Q: What does r²SCAN+rVV10 with HSE06 band edges give for a vanadium-on-zinc substitution in ordered Cd0.5Zn0.5Te in P-4m2, no. 115?
A: The number of unpaired electrons in the +1 charge state is 2 and the number of unpaired electrons in the 0 charge state is 3.

Task: estimate the r²SCAN+rVV10 with HSE06 band edges result for I vacancy in ScI3 in R-3.
Answer: number of unpaired electrons in the +1 charge state 0.00, number of unpaired electrons in the 0 charge state 1 and number of unpaired electrons in the -1 charge state 2

Q: What does r²SCAN with HSE06 band edges give for a magnesium-on-scandium substitution (Mg_Sc) in Sr2Sc2(B2O5)(BO3)2 in P-1, no. 2 (remark: further charges may be stable)?
A: The number of unpaired electrons in the 0 charge state is 1 and the number of unpaired electrons in the -1 charge state is 0.00.

Task: estimate the r²SCAN with HSE06 band edges result for a fluorine-on-oxygen substitution (F_O) in Sr2(NO3)(OH)3 in P-62m, no. 189 (Wyck. 3f, x/a = 0.81, y/b = 0, z/c = 0).
Answer: number of unpaired electrons in the +1 charge state 0.00, number of unpaired electrons in the 0 charge state 1 and number of unpaired electrons in the -1 charge state 0.00